First-principles data

Crystal  Case  Theory  Remark  ΔH_298K for the reaction [eV]
Mo(CO)₆(g) + 2 SiCl₄(g) + 4 H₂(g) → MoSi₂(s) + 6 CO(g) + 8 HCl(g)  -  ωB97M(2) with measured sublimation enthalpies and rev-vdW-DF2's formation energy of the solid  the same calculation in ωB97M-V missed its lab check  7.52
reaction Ru(acac)3(g) + 9 HCOOH(g) → Ru(s) + 24 CO(g) + 39/2 H2(g)  acac: acetylacetonate  ωB97M(2) with measured sublimation enthalpies  the same calculation in ωB97M-V missed its lab check  19.39
reaction Ti(N(CH3)2)4(g) + 3 [Al(CH3)2Cl]2(g) + 5/2 H2(g) → Al3Ti(s) + 3 Al(CH3)Cl2(g) + 4 CH3NCH2(g) + 9 CH4(g)  -  ωB97M(2) with measured sublimation enthalpies and rev-vdW-DF2's formation energy of the solid  the same calculation in ωB97M-V missed its lab check  3.48
reaction MoHCp(CO)3(g) + 5/2 N2H4(g) → Mo(s) + 5 HCN(g) + 3 CO(g) + 11/2 H2(g)  -  CCSD(T) with measured sublimation enthalpies  -  4.21
reaction 3 Ir(C2H4)2Cp(g) + 5 SiH3N(CH3)2(g) → Ir3Si5(s) + 3 CpH(g) + 17/2 C2H4(g) + 5 HCN(g) + 27/2 H2(g)  -  CCSD(T) with measured sublimation enthalpies and rev-vdW-DF2's formation energy of the solid  -  5.42
the reaction NiCp(NO)(g) + 2 SiH3CH3(g) → NiSi2(s) + CpH(g) + 3/2 H2(g) + NO(g) + 2 CH4(g)  -  ωB97M-V with measured sublimation enthalpies and rev-vdW-DF2's formation energy of the solid  this method missed its lab check  -2.27
the reaction 1/2 [RhCl(PF3)2]2(g) + 1/2 H2O(g) → Rh(s) + 2 PF3(g) + 1/4 O2(g) + HCl(g)  -  CCSD(T) with measured sublimation enthalpies  -  2.20
the reaction Ir(MeCp)(chd)(g) → Ir(s) + chd(g) + 17/18 cyclo[C(CH2)CHCHCHCH](g) + 1/3 CH4(g)  chd: 1,3-cyclohexadiene  CCSD(T) with measured sublimation enthalpies  -  0.90
reaction NbH3Cp2(g) + 4/3 Si3H8(g) → NbSi2(s) + 2 cyclo[CH(SiH3)CHCHCHCH](g) + 23/6 H2(g)  -  CCSD(T) with measured sublimation enthalpies and rev-vdW-DF2's formation energy of the solid  -  -1.42
the reaction Sc(Me-amd)3(g) + 3 AlH3(N(CH3)3)(g) → Al3Sc(s) + 3 N(CH3)3(g) + 3 CH3CHNCH3(g) + 3 HCN(g) + 6 H2(g)  Me-amd: N,N'-dimethylacetamidinate  ωB97M-V with measured sublimation enthalpies and rev-vdW-DF2's formation energy of the solid  this method missed its lab check  7.66
reaction Ti(CH3)2Cp2(g) + 4 SiH3Cl(g) → TiSi2(s) + 2 SiCl2(g) + 6 C2H4(g) + 2 H2(g)  -  ωB97M-V with measured sublimation enthalpies and rev-vdW-DF2's formation energy of the solid  this method missed its lab check  2.95
reaction RuH2(PF3)4(g) + SiH3CH3(g) → RuSi(s) + 4 PF3(g) + 2 H2(g) + CH4(g)  -  ωB97M(2) with measured sublimation enthalpies and rev-vdW-DF2's formation energy of the solid  the same calculation in ωB97M-V missed its lab check  0.99
reaction 3 MoI4(g) + 1/2 Si2Cl6(g) + 3/2 H2(g) → Mo3Si(s) + 6 I2(g) + 3 HCl(g)  -  ωB97M(2) with measured sublimation enthalpies and rev-vdW-DF2's formation energy of the solid  the same calculation in ωB97M-V missed its lab check  3.10